First-principles data

Task: estimate the r2SCAN result for Ga₂Cu₂CaBa [P3̄m1] (remark: metallic, and in good metals electrons carry most of the heat).
Answer: K/μ 4.03, longitudinal speed of sound 3.50 km s⁻¹, shear wave velocity 1.51 km s⁻¹, Debye sound velocity v_D 1.71 km s⁻¹, T_Debye 178 K and minimum phonon thermal conductivity 0.45 W/m-K

Q: What does r2SCAN give for Ir₅FeSc₂B₂ [P4/mbm]?
A: The interband ε_2 at 0.5 eV is 27, the interband ε_2 at 0.75 eV is 14, the interband ε_2 at 1 eV is 19, the interband ε_2 at 1.25 eV is 20, the interband ε_2 at 1.5 eV is 26 and the interband ε_2 at 2 eV is 26.

Q: What does r²SCAN+rVV10 give for SnKCsTeSe₂ [P1̄]?
A: The per-atom electron population of the occupied Cs(5p) states is 6.0, the occupied Cs 5p band centre relative to the VBM is -7.83 eV, the per-atom electron population of the occupied K(3p) states is 6.0, the occupied K 3p band centre relative to the VBM is -13.26 eV, the per-atom electron population of the occupied Sn(5s) states is 1.3 and the occupied Sn 5s band centre relative to the VBM is -7.58 eV.

Task: estimate the r²SCAN+U shifted to the HSE06 gap result for MnKRb₂O₄ [Imm2].
Answer: refractive index extrapolated to infinite wavelength 1.71, high-frequency dielectric constant 2.94, index of refraction at 589 nm 1.75, long-wavelength refractive-index anisotropy 0.013, birefringence at 589 nm 0.013 and ν_d 24

Task: estimate the r²SCAN+rVV10 result for Cd₂Sb₃I [C2/c].
Answer: average atomic basin volume of cadmium from Bader analysis 24.3 Å³, average atomic basin volume of antimony from Bader analysis 34.2 Å³ and average atomic basin volume of iodine from Bader analysis 46.5 Å³

Task: estimate the r2SCAN result for SnRuSc [I4/mmm].
Answer: L* (CIELAB colour) 78, CIELAB a* -6, color parameter b* 2 and C* (CIELAB color) 6

Q: What does r2SCAN give for ScYGe [P6̄2m]?
A: The NN Sc–Ge separation is 2.81 Å and the NN Y–Ge separation is 3.10 Å.

Task: estimate the r2SCAN result for Sr2RuPtIn4 [Amm2].
Answer: spectral width of the indefinite-permittivity range 0.00 eV and interband ε_2 averaged over 800–2500 nm 31

Task: estimate the r2SCAN result for GaInBa₂O₅ [Imma].
Answer: avg. Bader charge (Ba) 1.57 e, avg. Bader charge (In) 1.93 e, avg. Bader charge (Ga) 1.87 e and avg. Bader charge (O) -1.39 e

Task: estimate the r2SCAN result for the 193Ir Mössbauer spectrum of Y2MgIr3Ga4 [P-4m2].
Answer: mean isomer shift δ with respect to metallic iridium 0.86 mm/s

Task: estimate the r2SCAN result for Sn₂NiTi₈ [Cm].
Answer: magnetization 0.023 T and electron spin polarisation at ε_F -35 %

Q: What does r2SCAN give for Pt₂PdMg₃ [P4/mmm] (remark: metallic, and in good metals electrons carry most of the heat)?
A: The K/μ is 2.08, the longitudinal speed of sound is 4.51 km s⁻¹, the shear wave velocity is 2.44 km s⁻¹, the Debye sound velocity v_D is 2.72 km s⁻¹, the T_Debye is 325 K and the minimum phonon thermal conductivity is 0.84 W/m-K.